Crystal & Space group & Functional & Volume [Å³ per atom] \\
\hline
CaCoGe2 & Cmcm & r2SCAN meta-GGA & 18.1 \\
K2Cu(SeO3)2 & C2/m & r2SCAN meta-GGA & 15.2 \\
cubic KAg$_3$ZrS$_4$ & P$\bar{4}$3m & r2SCAN+rVV10 & 26.8 \\
orthorhombic KCuAm$_2$Se$_4$ & Cmcm & r2SCAN+rVV10 & 26.4 \\